Calculated properties

At the r2SCAN+rVV10 level, the band of the Si-O stretch of OH bonded to Si (mixed with the motion of the slab's own bonds; bend of OH bonded to Si; one mode per cell) at the reacting site after the step O-H* + Si2Cl6 → O-Si(SiCl3)Cl2* + HCl (SiCl3 = trichlorosilyl) on amorphous SiO2 with 4.1 OH per nm² (1.5 nm² cell) (remark: one small patch, and a learned potential made the glass; the product may have lower forms; less sure, as it couples to atoms that were held) shows a contrib. of named motion to band of 56 %.
According to HSE06-D3(BJ)//r2SCAN+rVV10, the reaction Zr(CH3COO)2* + 2 F* → Zr vacancy + ZrF2(CH3COO)2(g) at a top Zr atom (originally bonded to 6 F) on (100) face of β-ZrF4 (1.54 nm² supercell) (remark: not checked against measurements) has an etch product desorption energy of 4.39 eV.
According to RPBE at r2SCAN's lattice, Cl on O's site next to Si on Al's site in α-Al2O3 (R-3c) (charge 0, C1 symmetry, atom: the defect's Si, with 3 O as neighbours) has a highest local vibrational mode (LVM) frequency with only this atom allowed to move of 533 cm⁻¹.
At the HSE06 (partly with r2SCAN force constants) + T-matrix and Boltzmann transport level, an interstitial chromium atom in 3C-SiC (F-43m, #216) (+1 charge state with 5 unpaired e⁻, excluding scattering by free carriers) (remark: the same calculation in r2SCAN missed its lab check on dopants that give free carriers; the defect's scattering is probably a little low; leaves out scattering by the defect's spin or reorientation; may not be converged in the phonon mesh) shows a kL (300 K, defect conc. 1e17 cm⁻³) of 539 W m-1 K-1, a κ_lat(300 K) at a defect concentration of 1×10¹⁸ cm⁻³ of 523 W m-1 K-1, a phonon thermal conductivity at 300 K and a defect density of 1 × 10¹⁹ cm⁻³ of 424 W m-1 K-1 and a κL at 300 K with 1 × 10²⁰ defects/cm³ of 227 W m-1 K-1.
At the optB86b-vdW on r2SCAN geometries level, substitutional potassium on the silicon site in Ni3Si (Pm-3m, #221) (remark: not checked against measurements) shows a defect formation energy of dissolved K, chemical potentials fixed by bulk K and bulk Si of 6.33 eV.
According to rev-vdW-DF2//r2SCAN+rVV10, the etch step Cl(g) → Cl (on its neighbour Si), with none of the surface's bonds parted (the first reaction of Cl• near the Si-Si back bond of (*GeCl)(*Si)2SiCl) on Si0.5Ge0.5(100)-(2×1), with one Cl on each dimer atom (near the site: one Si atom starts bonded to Si at 2.35, Ge at 2.38, Ge at 2.40, Ge at 2.40 Å, 1.22 nm² cell) (remark: r2SCAN+rVV10 missed its lab check on barriers; another bond may react more easily; its electronic state is in doubt; one random arrangement of the alloy; semilocal DFT tends to lower or remove radicals' barriers; the etchant has already bound at the start; the saddle may be that of another motion) has an Ea from the initial state of the path of -0.01 eV.
According to r²SCAN, an ordered alloy with Pb on 1 of 16 Mo sites in Mo (Im-3m) (neutral Mo15Pb cell of symmetry Pm-3m, in tension along [100], other stresses relaxed) has a strain energy at 1% tensile strain of 1.5 meV/atom, a strain energy at 2.5% tensile strain of 9.2 meV/atom, a strain energy at 5% tensile strain of 34.8 meV/atom, a strain energy at 7.5% tensile strain of 73.0 meV/atom, a strain energy at 10% tensile strain of 120.1 meV/atom and a strain energy at 12.5% tensile strain of 171.1 meV/atom.
According to HSE06 at r2SCAN's lattice, the indium-hydrogen pair (In_Cd–H_i) in zinc-blende CdTe (charge 0, C3v symmetry, local vibrational mode: the 2nd highest of 3, a bend or wag of H across its bond to In, 2-fold degenerate) has a harmonic vibrational frequency (64-site supercell, single k-point) of 571 cm⁻¹.
According to r²SCAN, the recoil ejection of Br from the surface of rearranged form of amorphous InGaZnO4 with OH, then modified (OH replaced by Br: 1.7 per nm²) (kick along the outward normal to the Br atom, which has 1 Br-Ga bond to the surface and lies 0.85 Å below the highest atom, 1.16 nm² cell at 0 K) (remark: a learned potential made the glass) has a length of the Br-Ga bond anchoring it to the surface prior to recoil of 2.30 angstrom, a q_Bader of the kicked Br (before the kick) of -0.53 e and an average net atomic charge (Bader) per Ga atom bonded to it before the recoil is applied of 1.76 e.
At the r2SCAN with HSE06 band edges level, substitutional potassium on the silicon site in hafnon (HfSiO4) (best-case growth conditions for incorporation, μ_K = -2.91 eV and μ_Si = -7.1 eV with the elemental standard states as zero) (remark: not converged with the cell's size; not checked against measurements) shows a defect formation energy at mid-gap of 6.52 eV.
At the r2SCAN on r2SCAN+rVV10 geometries level, intact adsorbed CoCp(CO)2 on clean (10-10)-oriented GaN surface (at a coverage of 1.01/nm²) shows a ΔE_vac relative to the adsorbate-free surface of -0.78 eV.
According to LAK + defect scattering theory, off-center substitutional O at the Si site in NiSi (Pnma, #62) (remark: not checked against measurements) has an isotropic average of the dilute-limit defect resistivity per at.% of 28.3 μΩ cm per at.%.
According to detailed balance with unit sticking on r2SCAN+rVV10//rev-vdW-DF2, CH3F on the Si/Ti-terminated C54 TiSi2(131) surface (a < b < c setting) (remark: the same calculation in rev-vdW-DF2 missed its lab check on binding energies) has a log10 of the desorption rate constant in s⁻¹ at 200 °C of 6.0, a log10 of the desorption rate constant in s⁻¹ at 300 °C of 7.5 and a log10 of the desorption rate constant in s⁻¹ at 400 °C of 8.5.
At the r2SCAN on r2SCAN+rVV10 geometries level, a C atom (bonded to 3 H and N; one of 10 alike) of intact adsorbed Ta(NMe2)5 on clean (110)-oriented GaAs surface (at a coverage of 0.74/nm²) shows an initial-state Bader charge of C (no core hole) of 0.44 e, a Bader charge on core-ionised C, counting the hole's positive charge of -0.76 e, an extra electrons in the adsorbate's Bader volumes with the core hole relative to the ground state (overestimate of charge transfer) of 0.16 and a difference between the highest and lowest initial-state C 1s shifts of like atoms of 0.58 eV.
According to optB88-vdW//rev-vdW-DF2, the reaction Ta(N(CH3)2)5(NH2)* → Ta(HN(CH3)2)(N(CH3)2)4(NH)* on N-terminated ε-TaN(10-11) (remark: the same calculation in rev-vdW-DF2 missed its lab check; only an estimate, as no saddle converged; further bonds break past the saddle) has a reaction barrier measured from the adsorbed reactant of 1.36 eV.
At the r2SCAN+rVV10//rev-vdW-DF2 level, the reaction Ir(hfac)(CO)2* + O* → Ir(CF3C(O)CC(CF3)O)(CO)2* + OH* on Ir(100) (hfac: hexafluoroacetylacetonate) (remark: the same calculation in rev-vdW-DF2 missed its lab check) shows an ETS − EIS, with the reactants adsorbed separately as the initial state of 1.14 eV.